Computed values

formula & space group & case & theory & remark & result \\
\hline
hydroxylated rutile SnO$_{2}$(110) with 4.7 terminal and 4.7 bridging OH groups per nm² & - & reaction OH* + tBuOH → OtBu* + H2O (surface group's replacement), 1.29 nm² surface cell & HSE06-D3(BJ)//r²SCAN+rVV10 & not checked against measurements; sensitive to the slab's thickness & reaction energy with both reactants and products at infinite separation 0.04 eV \\
monolayer AlInSe$_{3}$ in the α-In$_{2}$Se$_{3}$ structure with atomic sequence Se–Al–Se–In–Se from bottom to top & - & reversed state with the fourfold cation uppermost, in-plane lattice held at the polar value, polar state having the fourfold cation beneath & DFT-PBEsol & not checked against measurements & valence-band maximum (VBM) vs. vacuum above the slab -5.259 eV; energy of the conduction band bottom with the top-side vacuum level set to zero -3.886 eV \\
Pca2₁ HfO$_{2}$ with Ba on 3.12% and Nb on 6.25% of the cation sites & - & 0 GPa, one Hf$_{29}$Nb$_{2}$BaO$_{64}$ quasirandom supercell, lowest of the unconstrained ferroelectric switching paths found, 32 formula units & HSE06 on r²SCAN+rVV10 geometries & not checked against measurements; the saddle is unconfirmed & ferroelectric switching barrier 43.0 meV per formula unit \\
amorphous SiO$_{2}$ surface carrying 4.1 × 10¹⁴ OH/cm² & - & band of the bend of CH bonded to two C and Hf (the 6th highest in wavenumber of 6 such; 3 modes per cell) at the reacting site before the step O-H* + (O)2Hf(C5H5)(NMe2)* → (O)3Hf(C5H5)* + HNMe2 (earlier: HfCp(NMe2)3 binds at O-H and loses NMe2 as HNMe2, then the grafted group loses NMe2 as HNMe2 to another O-H), cell area 1.5 nm² & r²SCAN+rVV10 & such values missed their lab check in r2SCAN+rVV10; one small patch, and a learned potential made the glass & harmonic vibrational frequency (intensity-weighted average) 825 cm^-1; harmonic frequency ω of the deuterated analog (D for H) 628 cm^-1 \\
O vacancy near the interface of amorphous Al$_{2}$O$_{3}$ on single-layer MoS$_{2}$ & - & 5.3 Å deep in the a-Al$_{2}$O$_{3}$ layer measured from interface 2, bonded to 3 Al & r²SCAN+rVV10 & one site in one model; one charge is only metastable; a nearby site is lower; a lower state of another sort isn't counted; not converged with the cell's size; a lower structure may be missing; the same calculation in HSE06 missed its lab check & E$_{t}$ − E$_{V}$ (+2/+1, ML MoS$_{2}$) 3.03 eV; E$_{t}$ − E$_{V}$ (+2/0, ML MoS$_{2}$) 2.44 eV \\
monoclinic HfO$_{2}$ & P2$_{1}$/c, no. 14 & Sr substituting for Hf next to an O monovacancy, O site in a shell of 3 Hf, mean radius 2.08 Å, charge states +2 and +1 with net moments of 0 μB and 1 μB respectively, the +2 state being metastable & DFT-r2SCAN & may be a broken-symmetry spin state; one charge is never the lowest (negative U); one charge would lose its carrier to a band; the host also self-traps holes; such energies were too low in their lab check & vertical excitation energy from the VBM to the defect level, initial charge state +2 0.22 eV \\
non-crystalline In-Ga oxide of metal composition In:Ga = 3:1 & - & O atom (bonded to 2 In and 1 Ga; 3.37 Å from the defect) at interstitial H (charge -1; as H on metal; nearest metals In at 1.8 Å, In at 2.0 Å, Ga at 2.9 Å, In at 3.1 Å and In at 3.3 Å) & DFT-r2SCAN & not checked against measurements; a learned potential made the glass; usually not the lowest form at this charge; without the cell's charged background, about 0.2 eV higher per unit of positive charge; with the core hole its sign may differ & O 1s binding energy shift in the initial-state approximation, relative to the O mean in the pristine film 0.39 eV; O 1s binding energy shift in the initial-state approximation, relative to the same atom without the defect -0.01 eV \\
NiCl$_{2}$* → NiCl* + Cl* on H-precovered Ni/Si-terminated NiSi(111) (2.6 H/nm²) & - & surface cell area 1.16 nm² & rev-vdW-DF2 & this method missed its lab check on clean surfaces' barriers; the layer rearranges into a higher form than its reference, and a lower one may exist; it may split as it lands & barrier height from the adsorbed reactant to the transition state 0.53 eV \\
NTa & P$\bar{6}$2m, no. 189 & S bound to the Ta vacancy, lowest in energy of the symmetry-distinct Ta sites, S coordination: 1 Ta + 3 N, incl. vacancy formation, reference states: gaseous S$_{2}$ for S, pure element for the removed Ta & DFT-r2SCAN & not checked against measurements & solution energy E$_{sol}$ excluding zero-point energy 4.90 eV; ZPE-corrected solution energy 4.92 eV \\
rhombohedral BaO$_{3}$Ti & - & interstitial Ni atom & DFT-HSE06 & - & distance between Ni and its nearest neighbor O in the +3 charge state 1.77 Å; distance between Ni and its nearest neighbor O in the +2 charge state 1.86 Å; distance between Ni and its nearest neighbor O in the +1 charge state 2.00 Å; distance between Ni and its nearest neighbor O in the 0 charge state 2.01 Å \\
non-crystalline Ga-Zn oxide of metal composition Ga:Zn = 5:1 & - & O atom (neighbours Ga at 1.85 Å (which has 4 O), Ga at 1.86 Å (4 O), Ga at 2.04 Å (5 O)), defect-free, melt-quenched sample 7, broadened by 1 eV, energy scale aligned to the experimental peak of ZnO & r²SCAN with half a core hole & such values missed their lab check; a learned potential made the glass & onset energy of the oxygen K-edge NEXAFS spectrum at the 0.25 Mb level 532.77 eV; normalized first moment of the O K-edge XAS spectrum over 528–548 eV 539.33 eV; O K-edge XANES peak energy (peak 1 of 3) 534.7 eV; absorption peak position E$_{peak}$ at the O K edge (peak 2 of 3) 538.3 eV; energy position of peak 3 of 3 in the O K-edge absorption spectrum 544.8 eV \\
non-crystalline In-Zn oxide of metal composition In:Zn = 1:5 & - & O atom (neighbours Zn at 1.94 Å (which has 3 O), Zn at 1.98 Å (4 O), Zn at 2.05 Å (4 O), Zn at 2.25 Å (3 O); 2.91 Å from the defect) at an O vacancy (charge 0; the missing O was bonded to 1 In and 3 Zn; nearest metals Zn at 1.5 Å, Zn at 2.0 Å, Zn at 2.4 Å, In at 2.5 Å and Zn at 3.1 Å), 1 eV broadening, energies calibrated against the measured ZnO peak & LAK with a full core hole on r²SCAN geometries & not checked against measurements; a learned potential made the glass & maximum cross-section σ$_{max}$ of the 1st of 2 O K-edge absorption peaks 0.94 Mb; σ$_{peak}$ (O K-edge, 2nd of 2 peaks) 1.16 Mb \\
gaseous WCl5(NEt2) & - & name: pentachloro(diethylamido)tungsten & ωB97M-V//ωB97X-D3(BJ) & the ion is at best metastable & E(cation, optimized) − E(cation, neutral geometry) -0.91 eV \\
the reaction CH3O* → CH3* + O* on Al/Ru-terminated RuAl(110) & - & - & harmonic transition-state theory on r²SCAN+rVV10//rev-vdW-DF2 & the same calculation in rev-vdW-DF2 missed its lab check on barriers; the slab's lower magnetic state isn't used & log10(k$_{1}$/s⁻¹), forward step, T = 200 °C 1.5; log10(k$_{1}$/s⁻¹), forward step, T = 300 °C 3.4; log10(k$_{1}$/s⁻¹), forward step, T = 400 °C 4.7; log10 of the reverse rate constant in s⁻¹ at 300 °C, per site at unit coverages -4.8 \\
gaseous InCl2(hmds) & - & name: (bis(trimethylsilyl)amido)dichloroindium & ωB97M-V//ωB97X-D3(BJ) & - & In 5s component of the MO hosting the attached electron after geometry relaxation of the anion 36 %; In 5p component of the MO hosting the attached electron after geometry relaxation of the anion 26 %; Cl 3p component of the MO hosting the attached electron after geometry relaxation of the anion 19 %; N 2p component of the MO hosting the attached electron after geometry relaxation of the anion 8 %; proportion of the added electron's orbital lying outside the occupied shells of the free atoms at the optimized anion geometry 6 %; root-mean-square radius of the excess electron's orbital at the optimized anion geometry 2.1 Å \\
ordered Hf$_{0.5}$Zr$_{0.5}$O$_{2}$ & Cmmm, no. 65 & Mn substituting for Hf & DD-RSH-CAM & this charge state isn't settled & distance between Mn and its nearest neighbor O in the -2 charge state 2.16 Å; off-center displacement of Mn (charge state -2) 0.00 Å \\
Si$_{2}$Ta & P6$_{2}$22, no. 180 & interstitial S atom, host Si forced off its site and replaced there by S, exposed to 1 bar H$_{2}$S + 1 bar H$_{2}$, compound formation suppressed & PBEsol on rescaled r²SCAN geometries & not checked against measurements & log₁₀ solubility of S (S/host atomic ratio) at 100 °C -70.7; log₁₀ solubility of S (S/host atomic ratio) at 400 °C -40.2; log₁₀ solubility of S (S/host atomic ratio) at 800 °C -26.0 \\
ZrSiO4 & I41/amd & Au on Zr's site, with the pure elements as reservoirs & DFT-HSE06 & a hybrid suits this metal reservoir poorly; not checked against measurements & E$_{f}$(q = -1, E$_{F}$ = E$_{VBM}$) 17.03 eV; E$_{f}$(q = -2, E$_{F}$ = E$_{VBM}$) 19.66 eV; E$_{f}$(q = -3, E$_{F}$ = E$_{VBM}$) 24.27 eV \\
amorphous Si$_{3}$N$_{4}$ substrate covered with NH$_{2}$ at 4.3 per nm² and NH at 4.3 per nm² & - & etch step (*N)SiF3 + HF(g) + NH3(g) → *NH + NH3(g) + SiF4(g) (HF breaking the last Si-N back bond, with NH3 as the proton's relay; once the site has reacted with 2 HF), Si center with bond distances of 1.57, 1.58 and 1.59 Å to F and 1.68 Å to N before reaction, 1.68 Å bond cleaved, 1.16 nm² simulation cell & HSE06-D3(BJ)//r²SCAN+rVV10 & not checked against measurements; its edge-sharing tetrahedra may be unusually reactive; one patch of a glass that a learned potential made; one site of one small amorphous model; the reference surface relaxed to a lower form; the surface is metastable, as it has a lower form & E$_{rxn}$ (non-interacting products minus non-interacting reactants) -0.67 eV; reaction energy from separated reactants to adsorbed products -2.01 eV; energy change on desorption of both gaseous product molecules 1.34 eV \\
rutile F$_{2}$Mg & - & interstitial C atom, growth conditions chosen to minimise the dopant's formation energy, C chemical potential 0 eV referenced to the element & r²SCAN with HSE06 band edges & a lower state may be missing; not checked against measurements & E$_{f}$(q = +1, E$_{F}$ = E$_{VBM}$) 3.96 eV \\
reduced-density amorphous InGaZnO$_{4}$ (ρ = 4.75 g cm⁻³) & - & O atom (bonded to 1 In and 2 Ga; 2.80 Å from the defect) at two interstitial H from a split H2 (charge 0; as one H on metal and a hydroxyl; the metals nearest to either H are Zn at 1.9 Å, In at 1.9 Å, Ga at 2.4 Å, In at 2.5 Å and Zn at 3.2 Å) & LAK on r²SCAN geometries & such values missed their lab check; a learned potential made the glass & ¹⁷O quadrupolar coupling constant C_Q 4.49 MHz \\
GaP & - & Sn substituting for P, spin-1/2 center with charge 0 and roughly C1 symmetry & DD-PBE0 on HSE06 geometries & - & total spin-up minus spin-down population of the Ga atoms 0.31 electrons; total spin-up minus spin-down population of the P atoms 0.43 electrons; total spin-up minus spin-down population of the Sn atoms 0.25 electrons \\
4H-CSi & - & Ga substituting for Si next to Mg substituting for Si, 4H polytype, charge 0, spin 3/2, on the hexagonal site of Si and the quasi-cubic site of Si, about Cs symmetry, nucleus: Mg with 4 C at 2.08 to 2.17 Å, part of the defect, 2.08 Å from the atom with the most spin & DD-PBE0 on HSE06 geometries & the isotropic part lacks core polarization & ²⁵Mg Fermi contact term a$_{iso}$ 6.96 MHz; b(²⁵Mg) = (A∥ − a)/2 0.47 MHz \\
Ir at the Σ13 (510)[001] symmetric tilt grain boundary in bcc Mo & - & one solute per 0.76 nm² of boundary area & DFT-r2SCAN & this method missed its lab check & E$_{seg}$,min (from a bulk Mo substitutional site, negative if bound) -1.03 eV \\